Q: What does r²SCAN+rVV10 give for H2 adsorbed on amorphous WO3 with 4.1 OH per nm² (a model of tungsten's native oxide), carrying the product of O-H* + Ru(C6H6)(chd) → O-Ru(C6H6)(chd·H)* (surface cell area 1.46 nm²) (remark: one patch of a glass that a learned potential made)?
A: The closest H···W contact, H of the molecule to W of the surface is 3.43 angstrom and the sum of the Bader net atomic charges over the adsorbed molecule is 0.00 e.

Task: estimate the r²SCAN+rVV10 result for bis(ethylcyclopentadienyl)ruthenium adsorbed on O-precovered W(110) (θ = 0.5 ML, threefold hollows, 2×1 structure) (surface cell area 1.13 nm²).
Answer: closest H···W contact, H of the molecule to W of the surface 2.67 angstrom and sum of the Bader net atomic charges over the adsorbed molecule 0.07 e